DFT results

ZrTaC2 (P4/mmm, No. 123) / PBEsol / bulk modulus: 289 GPa
Pd2TeSe3 (P21, No. 4) / MACE-MPA-0 (machine-learned potential) / bulk modulus: 62 GPa
Hf2SiGeO8 (Immm, No. 71) / PBE / bulk modulus: 223 GPa
KAuO2 (P21/c, No. 14) / PBEsol / bulk modulus: 62 GPa
SiSn (F-43m, No. 216) / PBEsol / bulk modulus: 62 GPa
In3P2As (Imm2, No. 44) / PET-OMat-S (machine-learned potential) / bulk modulus: 54 GPa
MgAl2TiN4 (P-6m2) / PBEsol / bulk modulus: 186 GPa
SnSi5Ge6 (Pm, No. 6) / PBEsol / bulk modulus: 75 GPa
Cd3ZnSe2Te2 (Cmm2) / PET-MAD-S 1.6 (machine-learned potential) / bulk modulus: 44 GPa
Ga6P3SbAs2 (Pm, No. 6) / PBEsol / bulk modulus: 72 GPa
Mg2Si (Fm-3m, No. 225) / LDA / bulk modulus: 57 GPa [measured: bulk modulus = 55 GPa]
InGaSb2 (P3m1, No. 156) / SevenNet-l3i5 (machine-learned potential) / bulk modulus: 35 GPa
TaNb2WO8 (P-1, No. 2) / MACE-MPA-0 (machine-learned potential) (remark: doubtful: it relaxed to a cell whose proportions differ from the given one's by over 8%) / bulk modulus: 178 GPa
Rb4ClF3 (Pm-3m, No. 221) / PBE+D3 / bulk modulus: 20 GPa
Sn2Si3Ge5 (Imm2, No. 44) / GFN1-xTB (tight binding) / bulk modulus: 71 GPa
K8SeS3 (Pm-3m, No. 221) / r²SCAN / bulk modulus: 20 GPa
Mg3ZnS3Te (Amm2, No. 38) / MACE-MPA-0 (machine-learned potential) / bulk modulus: 49 GPa
SnIrO4 (I41md, No. 109) / PBEsol / bulk modulus: 235 GPa
In5Sb4Bi (R3m, No. 160) / SevenNet-l3i5 (machine-learned potential) / bulk modulus: 39 GPa
Ta2NbGe6 (C222, No. 21) / PBE / bulk modulus: 148 GPa
Ta2Nb4O15 (Cm, No. 8) / MACE-MPA-0 (machine-learned potential) / bulk modulus: 98 GPa
K3RbNa4Te4 (P-43m, No. 215) / SevenNet-0+D3(BJ) (machine-learned potential) / bulk modulus: 15 GPa
AgBi2S3Br (P21/m, No. 11) / SevenNet-l3i5 (machine-learned potential) / bulk modulus: 42 GPa
Ga2BAl3As6 (P31m) / PBEsol / bulk modulus: 78 GPa